Simulation summary

Compound  Symmetry  System  Method  Remark  Result
one Ne atom on free-standing monolayer h-BN with a ten-atom hole (two fused rings) whose 8 rim atoms each carry one H  -  the relaxed defect's two sides differ, and one is called the upper  transition-state theory on RPBE-D3(0) on r2SCAN+rVV10 geometries  not checked against measurements; rough, by a factor of ten or more; no tunnelling  log10 of the permeation rate per pore in s⁻¹ from the gas at 1 bar and 25 °C 6.8; log10 of the permeation rate per pore in s⁻¹ from the gas at 1 bar and 400 °C 6.8
attack by the O atom of aqueous NH2OH on SiO2 (modeled by the Si(OH)2F-OSiH3 cluster) with rupture of the Si–O bond  -  3 extra explicit H2O, [etchant] = 1 M, associative pathway  r2SCAN-D4/SMD//B3LYP-D4  this method missed its lab check  Gibbs free energy barrier at 25 °C (largest rise from the reactants or any preceding minimum) 70.3 kJ mol⁻¹; log10 k (Eyring, per bond, k in s⁻¹, 25 °C, 1 M etchant) 0.5
bimolecular oxidative-addition reaction between Ru(CH2CHCHCH2)(CO)2(g) and SiH4(g) producing RuH(CH2CHCHCH2)(SiH3)(CO)2(g)  -  -  transition-state theory with Eckart tunneling on r2SCAN-D4//ωB97X-D3(BJ)  the same calculation in ωB97M-V missed its lab check on rates; in ωB97M-V at 300 °C it's limited by collisions, so only an upper bound; a far lower saddle may exist; overstated, as the saddle lies below the reactants; may be far slower at low pressure  decadic logarithm of the reaction rate constant in cm³ per molecule per second at 100 °C in the high-pressure limit -9.4; decadic logarithm of the reaction rate constant in cm³ per molecule per second at 200 °C in the high-pressure limit -9.3; decadic logarithm of the reaction rate constant in cm³ per molecule per second at 300 °C in the high-pressure limit -9.3; decadic logarithm of the reaction rate constant in cm³ per molecule per second at 400 °C in the high-pressure limit -9.3
the gas-phase dissociative ionization e⁻ + LaHCl2 → LaHCl + Cl⁺ + 2 e⁻  -  -  B2GP-PLYP-D3(BJ)//ωB97X-D3(BJ)  not checked against measurements  thermochemical threshold at 0 K 18.17 eV
antipolar Pbca-ZrO2 with 18.8% of the host cations replaced by titanium  -  fully relaxed, single Zr26Ti6O64 SQS  HSE06 on r2SCAN+rVV10 geometries  not checked against measurements  total energy relative to the ferroelectric orthorhombic phase (Pca21) 14.6 meV per formula unit
gaseous GaMe  -  -  PBE0-D3(BJ)  -  dipole moment 0.37 D; HOMO level -5.67 eV; theoretical HOMO/LUMO gap, ΔEH-L 4.37 eV; ZPE correction to the electronic energy 87.7 kJ mol⁻¹; entropy at 298 K and standard pressure 251 J/(mol K); harmonic vibrational frequency of the most intense IR band 486 cm^-1
dissociation of gaseous LaBr2(NH2) into LaBr2 and NH2  -  -  ωB97M-V//ωB97X-D3(BJ)  not checked against measurements  bond cleavage energy at 0 K 4.35 eV
ZrSiO4  I41/amd  interstitial Li  r2SCAN with HSE06 band edges  a lower state may be missing; a further charge may be stable  upper limit of the stable charge-state range 1 e; lowest stable charge state 0.00 e
gas-phase dissociative electron attachment e⁻ + MoCpH(CO)3 → MoCp(CO)3⁻ + H  -  -  ωB97M-V//ωB97X-D3(BJ)  not checked against measurements  thermochemical threshold at 0 K 0.52 eV
the gas-phase dissociative electron attachment e⁻ + CuHF → CuF + H⁻  -  -  CCSD(T)//ωB97X-D3(BJ)  not checked against measurements  thermochemical threshold at 0 K 1.09 eV
(100) surface of HfF4  -  reaction Hf(py)* + 4 F* → Hf vacancy + HfF4(py)(g) (py = pyridine) at a top Hf atom (originally bonded to 6 F), in-plane supercell area: 1.52 nm2  r2SCAN+rVV10  not checked against measurements  energy to desorb the etch product 4.37 eV
amorphous InGaZnO4 (a-InGaZnO4)  -  In atom (bonded to 5 O and 1 H; to 6 O without the defect; 2.03 Å from the defect) at an O vacancy holding one H (charge -1; as H on metal; the missing O was bonded to 2 In and 2 Zn; nearest metals Zn at 1.6 Å, Zn at 2.2 Å, In at 2.3 Å, In at 2.6 Å and Zn at 3.1 Å)  DFT (r2SCAN)  such values missed their lab check, which had only other elements; a learned potential made the glass; it may ionize in a larger cell; metals trap two of the electrons, and in HSE06 such forms are almost never as stable as charge +1; includes a lasting rearrangement of the glass  ¹¹⁵In NMR quadrupolar coupling parameter C_Q 245 MHz; electric field gradient asymmetry parameter 0.42
SiH3Cl adsorbed on Si-terminated NiSi2(111) precovered with 2.6 dmap per nm²  -  1.54 nm² cell, dmap: 1-dimethylamino-2-propoxide  r2SCAN+rVV10//rev-vdW-DF2  the same calculation in rev-vdW-DF2 missed its lab check on clean surfaces; an adsorbed state may be short-lived  Ead (negative = bound) -0.55 eV
cubic carbon  Fd-3m, no. 227  B replacing C at the coherent twin interface with (111) twin plane, in the q = -1 charge state  DFT (r2SCAN)  not checked against measurements  E_seg at the site nearest the fault plane, negative for binding -0.073 eV
ligand-exchange intermediate for Rh(CH2CHCH2)3(g) + AlCl3(g) → Rh(CH2CHCH2)2Cl(g) + Al(CH2CHCH2)Cl2(g)  -  singlet, both breaking and forming bonds present  ωB97X-D3(BJ)  -  S_rel (298 K, 1 bar, separated reactants as zero) -177.8 J/(mol K); sum of Hirshfeld charges on the atoms of the first reactant 0.33 e
aqueous-phase hydrolysis of the Si–O linkage in Si(CH3)2(OH)-OSi(OH)3, a cluster mimicking a low-dielectric-constant organosilicate, with the assistance of H3PO4  -  3 additional explicit H₂O, etchant at 1 mol L⁻¹, alternative pathway (direct, no adduct) rather than the lowest found  r2SCAN-D4/SMD//B3LYP-D4  this method missed its lab check  Gibbs free energy barrier at 25 °C (largest rise from the reactants or any preceding minimum) 101.5 kJ mol⁻¹
amorphous Ga2O3 (a-Ga2O3)  -  O atom (bonded to 3 Ga; 3.69 Å from the defect) at an O vacancy (charge 0; the missing O was bonded to 3 Ga; nearest metals Ga at 1.6 Å, Ga at 1.6 Å, Ga at 3.0 Å, Ga at 3.1 Å and Ga at 3.8 Å)  DFT (r2SCAN)  not checked against measurements; a learned potential made the glass; with the core hole its sign may differ  initial-state O 1s core-level binding energy shift relative to the O average in the defect-free film -0.29 eV; O 1s binding energy shift in the initial-state approximation, relative to the same atom without the defect -0.09 eV
ruthenium cluster (n = 4) on a bare RuO2(110) substrate  -  unreacted with the surface  RPBE  the same calculation in r2SCAN+rVV10 missed its lab check; the slab's magnetism may be an artefact  energy of the heaped or upright form less the flat-lying form 0.86 eV
He + I system (two neutral atoms in free space)  -  Φ = V/VC, with VC the bare-nucleus Coulomb repulsion, lowest electronic state found  scalar-relativistic r2SCAN  not checked against measurements  screening function φ(0.8 Å) 0.0329; screening function φ(0.9 Å) 0.0238; screening function φ(1 Å) 0.0174; screening function φ(1.1 Å) 0.0130; screening function φ(1.2 Å) 0.00991; screening function φ(1.3 Å) 0.00761
cleavage of the Si–Ge bond by aqueous F⁻ in the SiH(GeH3)F-GeH3 cluster model of SiGe  -  3 extra explicit H2O, [etchant] = 1 M, associative pathway  ωB97M-V/C-PCM//B3LYP-D4  this method missed its lab check; ωB97M-V's barriers for Ge and SiGe are far above those from measured etch rates  Gibbs free energy barrier at 25 °C (largest rise from the reactants or any preceding minimum) 40.5 kJ mol⁻¹; log10 k (Eyring, per bond, k in s⁻¹, 25 °C, 1 M etchant) 5.7
amorphous Ga-Zn oxide (Ga:Zn = 1:2)  -  Zn atom (bonded to 4 O; 3.25 Å from the defect) at interstitial H (charge -1; as a hydroxyl; nearest metals Zn at 2.5 Å, Zn at 2.7 Å, Zn at 2.8 Å, Ga at 2.9 Å and Ga at 3.0 Å)  DFT (r2SCAN)  not checked against measurements; a learned potential made the glass; it may ionize in a larger cell; metals trap two of the electrons, and in HSE06 such forms are almost never as stable as charge +1; without the cell's charged background, about 0.2 eV higher per unit of positive charge; with the core hole its sign may differ  initial-state Zn 1s core-level binding energy shift relative to the Zn average in the defect-free film -0.26 eV; Zn 1s binding energy shift in the initial-state approximation, relative to the same atom without the defect -0.07 eV
gas-phase reaction Mo(OiPr)4 → Mo(OH)(OiPr)3 + propene  -  -  PBE0-D3(BJ)  not checked against measurements; a ground state's spin is unsure  ΔH(298 K) of reaction 80.0 kJ mol⁻¹; entropy change of the reaction at 298 K and 1 bar 184 J/(mol K)
clean Si(100)-p(2×2) surface with asymmetric dimers  -  Cl atom (bonded to P; one of 3 alike) of intact adsorbed PCl3, areal coverage of 0.85 per square nanometer  r2SCAN ΔSCF on r2SCAN+rVV10 geometries  not checked against measurements; at best metastable, as a reacted form is lower  initial-state contribution to the chlorine 2p3/2 chemical shift from chlorine bonded to phosphorus in PCl3 vapour 1.16 eV
H-passivated Si0.5Ge0.5(100)-2×1 surface with one H atom per dimer atom  -  band of the umbrella of CH3 bonded to Si (3 modes per cell) at the reacting site after the step Si-H* + SiMe3(NMe2) → Si-SiMe3* + HNMe2, slab model with a cell area of 1.2 nm²  DFT (PBEsol)  not checked against measurements; one random arrangement of the alloy; the product may have lower forms; rough, from few k-points  infrared band strength per cell, summed over the two in-plane axes 52 km/mol
tetragonal (P42/nmc) HfO2 with Fe on 12.5% of the cation sites and compensating vacancies on 3.12% of the O sites  -  stress-free, one quasi-random Hf28Fe4O62 cell  DFT (r2SCAN)  the same calculation in r2SCAN+rVV10 missed its lab check; the tetragonal cell is distorted, and is tetragonal only on average  orientationally averaged static dielectric constant, clamped cell 26.5; smallest principal static relative permittivity, strain-clamped 22.5; second-largest principal static permittivity at constant strain 27.5; highest principal static relative permittivity at constant strain 29.5
lone Ru adatom on the Mn-alloyed Cu(100) surface, with Mn in 25% of top-layer sites  -  -  r2SCAN+rVV10  this method missed its lab check on metal adatoms; functionals disagree on its spin; the added element's arrangement is assumed  adsorption energy relative to the free atom (negative = bound) -4.122 eV
bcc molybdenum  -  Mn_Mo  DFT (r2SCAN)  the same calculation in PBEsol missed its lab check  relaxation volume -1.8 Å³; formation energy sensitivity to equibiaxial tensile strain in the (110) plane, ∂E_form/∂ε 34 meV/%; dE_f/dε (uniaxial stress ∥ [100], tensile ε > 0) 16 meV/%
Os adatom on the Al-terminated OsAl(100) surface (CsCl structure)  -  ideal bulk truncation, energetically most favorable termination  DFT (PBEsol)  not checked against measurements  effective formation energy with chemical potentials set by the stoichiometric bulk crystal at 300 °C 2.17 eV
phosphorus-doped Si3Ge (space group P-4m2) at a dopant concentration of 1.5×10²¹ cm⁻³ (4.17% of the silicon sites)  -  ordered alloy, periodic array of neutral dopants, site beside 4 Si, at the undoped r2SCAN lattice, site symmetry -42m, no spin-orbit coupling  LAK on r2SCAN geometries  not checked against measurements; another form is close in energy, and other methods may prefer it; the sampled k-points may miss some valleys  EF − EC (undoped host with the same number of electrons in jellium) 0.492 eV
oxygen vacancy in amorphous In–Ga–Zn–O (In:Ga:Zn = 3:1:1)  -  168-atom model no. 5  HSE06 (relaxed in HSE06)  a learned potential made the glass; not checked against measurements; the RPA puts such levels lower in energy  trap depth below EC of the (+2/0) level, with the energetically preferred site taken for each charge -0.14 eV
fluorinated α-Al2O3(0001) with 15.3×10¹⁴ bridging F/cm², after adsorbing 5.8×10¹⁴ HF/cm²  -  in-plane supercell area: 1.37 nm2  HSE06//r2SCAN+rVV10  a rebuilt layer, which a real surface needn't reach  valence band maximum of the slab relative to vacuum -9.82 eV; lowest empty electronic level of the slab, measured from vacuum -1.80 eV
monoclinic (P21/c) Hf0.5Zr0.5O2  -  clamped to the polar phase's (111) plane at -1% biaxial strain, in its own lowest orientation, one quasi-random Hf16Zr16O64 cell  DFT (LDA)  not checked against measurements; the monoclinic phase is strongly distorted  orientationally averaged static dielectric constant, clamped cell 21.8; static relative permittivity perpendicular to the film, strain fixed, long axis ~55° and twofold axis ~55° from the normal, normal in its acute angle 20.6; average ion-clamped dielectric constant ε∞ 5.12; smallest principal static relative permittivity, strain-clamped 16.1; second-largest principal static permittivity at constant strain 21.3; highest principal static relative permittivity at constant strain 28.0